Calculated properties

## Au2Bi2O2SSe (P4mm)
HSE06 results
calculated band gap: 0.80 eV

## NiPt3Al8 (Pm-3m)
PBEsol results
volume: 16.5 Å³ per atom

## tetragonal Ga1 V1 Zr1 (I4/mmm)
PBEsol results
lowest optical phonon at the zone centre (negative if imaginary): 112.5 cm⁻¹

## Sc2InAlN4 (R-3m)
PET-OMAD-S (machine-learned potential) results
lowest optical phonon at the zone centre (negative if imaginary): 117.5 cm⁻¹
mean lattice thermal conductivity at 300 K: 8.850 W/(m K)
lattice thermal conductivity across the c axis at 300 K: 10.53 W/(m K)
lattice thermal conductivity along the c axis at 300 K: 5.499 W/(m K)
mean lattice thermal conductivity at 300 K with a single isotope of each element: 8.856 W/(m K)

## tetragonal As2 Ge1 Sn1 (I-42d)
LDA results
energy of formation: 0.18 eV per atom

## monoclinic Al2 As1 Bi3 Ga1 In1 (Pm)
r2SCAN results
volume: 31.1 Å³ per atom

## monoclinic Al1 Br1 Hg1 S1 (Cm)
PBEsol results
remark: without LO-TO splitting
top optical phonon: 512 cm⁻¹

## CrB-type ScSi (Cmcm)
PBEsol results
electron-phonon coupling constant λ: 0.222
electrons' mean free path at 300 K: 9.277 nm